Computed values

We ran PET-MAD, in a cluster expansion on structures that the potential relaxed and DFT didn't on PdBe4Zn [F-43m] (pair: Pd Zn) (remark: not scaled to DFT) and found that its ordering energy from an MLIP-based cluster expansion, scaled to DFT is 50 meV per atom.